1. C-site O near the boundary between SiO2 and polar-face 4H-SiC, 0.5 Å deep in 4H-SiC from interface 1, SiO2 on the (0001) Si face, 4-fold Si-coordinated site: TASK (remark: one site in one model; its depth differs with its charge; the same calculation in HSE06 missed its lab check) (+2/+1) charge transition level above the VBM of 4H-SiC 1.26 eV, (+1/0) charge transition level above the VBM of 4H-SiC 1.85 eV